Crystal  Symmetry  Functional  Result
Rb<sub>2</sub>LiAlF<sub>6</sub>  R3  HSE06  calculated VBM–CBM gap 8.33 eV
Cr<sub>2</sub>SeS<sub>2</sub>  C2/c  r2SCAN  calculated lowest direct bandgap 0.33 eV
double perovskite Ba₂CoWO₆  -  PBE  theoretical density 7.52 g/cm³; energy relative to competing phases 45 meV/atom; cohesive energy (E<sub>coh</sub>) 5.89 eV/atom
RbPdCrF<sub>6</sub>  F-43m  r2SCAN  magnetic moment 0.56 μB/atom
SrCdHf2O6  Imm2  r2SCAN+rVV10  calculated VBM–CBM gap 3.33 eV
V<sub>3</sub>GaB<sub>5</sub>  P-6m2  PBE  theoretical density 5.48 g/cm³; energy relative to competing phases 19 meV/atom; cohesive energy (E<sub>coh</sub>) 6.23 eV/atom; electronic density of states at the Fermi level N(E<sub>F</sub>) 0.44 per eV per atom
Mn<sub>3</sub>Ge  I4mm  r2SCAN  cell volume per atom 13.8 Å³ per atom
CrAt<sub>3</sub>  P6<sub>3</sub>/mcm  r2SCAN+rVV10  largest site-resolved magnetic moment 3.15 Bohr magnetons; μ<sub>0M</sub> 0.00 T; ferromagnetic stabilization energy relative to the lowest competing magnetic order -9 meV per magnetic atom